We ran DFT (r2SCAN) on NbMn₄Mo₅ (P4/mmm, no. 123) (remark: doubtful) and found that its B0 is 154 GPa.
We ran rev-vdW-DF2 on LaClAt₂ (R3m, no. 160) and found that its B0 is 20 GPa.
When NbNi (P4/mmm, no. 123) is calculated with MACE-MPA-0 (machine-learned potential), the B0 is 190 GPa.
When SnFe₃ (Pm3̄m, no. 221) is calculated with SevenNet-0 (machine-learned potential), the B0 is 155 GPa.
When Co₃PtCu (R3m, no. 160) is calculated with EAM (force field), the B0 is 160 GPa.
We ran Stillinger-Weber (force field) on Cd5ZnS2Te4 (Cm) and found that its B0 is 51 GPa.
We ran DFT (PBEsol) on Sc₄InGaN₂ (P6̄m2, no. 187) and found that its B0 is 112 GPa.
We ran DFT (PBEsol) on CaLu₃Se₄ (Cmmm, no. 65) (keeping the CaLa₃Se₄ lattice) and found that its B0 is 25 GPa.
When wurtzite magnesium telluride is calculated with DFT (r2SCAN), the B0 is 38 GPa.
When Pt₂AuAl (P4/mmm, no. 123) is calculated with DFT (PBEsol), the B0 is 212 GPa.
We ran optB88-vdW on GaSiP (R3m, no. 160) and found that its B0 is 78 GPa.
We ran MACE-MPA-0 (machine-learned potential) on Mo₂RhAl (P4/mmm, no. 123) (keeping the Mo₂RhCo lattice) and found that its B0 is 321 GPa.
When NbTaGe (P4/nmm) is calculated with PET-OMat-S (machine-learned potential), the B0 is 172 GPa.
When Y3SbO6 (R-3) is calculated with DFT (PBEsol), the B0 is 143 GPa.
When Hf₅Ti₃Ta₆ (Pm, no. 6) is calculated with PET-OMat-S (machine-learned potential), the B0 is 129 GPa.
We ran DFT (PBEsol) on CsNa₂NbSe₄ (I4̄2m, no. 121) and found that its B0 is 19 GPa.